Crystal, Space group, Theory, Result
ordered Hf0.5Ti0.5Sb0.5As0.5, P-3m1, r²SCAN, average QTAIM charge of Hf 1.58 e; average QTAIM charge of Ti 1.38 e; average QTAIM charge of Sb -1.24 e; average QTAIM charge of As -1.72 e
BaCa2IrLa, P4/mmm, r²SCAN, plasma energy 2.75 eV; root-mean-square Fermi velocity 3.65 ×10⁵ m/s; λ × ρ_0 24.8 ×10⁻¹⁶ Ω m²; min. plasma freq. 2.73 eV; max. plasma freq. 2.76 eV; resistivity–mean free path product along the best axis 24.6 ×10⁻¹⁶ Ω m²
FLaMoO4, P21/c, r²SCAN, elastic stiffness C44 19.0 GPa; elastic stiffness C55 34.1 GPa; elastic stiffness C66 25.4 GPa; elastic stiffness C15 -6.2 GPa; elastic stiffness C25 1.8 GPa; elastic stiffness C35 -12.1 GPa
Al8AuY2, P4/mmm, r²SCAN, mean atomic volume 18.9 Å³/atom
IrTiV2, P42/mmc, r²SCAN, modulus of rigidity 103 GPa; Young modulus 267 GPa; Poisson's coefficient ν 0.30; theoretical density 10.1 g/cm3; bulk modulus (K) 220 GPa; universal anisotropy index (5G_V/G_R + K_V/K_R − 6) 0.16
Fe3O24P6V2W, R3, r²SCAN+U, absolute value of the spin moment μ_S at the Fe site (SOC included) 4.00 μ_B; absolute value of the spin moment μ_S at the V site (SOC included) 2.26 μ_B; absolute value of the spin moment μ_S at the W site (SOC included) 0.41 μ_B; spin contribution to the total magnetic moment with SOC 4.05 μB per formula unit
AlCaSr2, P4/mmm, r²SCAN, absorption cross section per unit volume of a small sphere in water from 400 to 700 nm 49 μm²/μm³; absorption cross section per unit volume of a small sphere in water from 700 to 1350 nm 6.5 μm²/μm³
EuO6RhSr3, R-3c, r²SCAN, net magnetic moment μ 0.00 Bohr magnetons per atom